Calculated properties

Sc2InN3 [Immm], -3.6% uniaxial strain along [100] by PBE → calculated smallest direct gap 1.620 eV
GeSi2N4 [Cc], -3% biaxial strain in the (001) plane, other dimensions held by PBEsol → calculated smallest direct gap 3.674 eV
HfZrSe4, nanosheet, ε_biax = +2% in plane by HSE06@PBE → calculated smallest direct gap 1.657 eV
GaSe, nanosheet by HSE06@PBE → calculated smallest direct gap 3.093 eV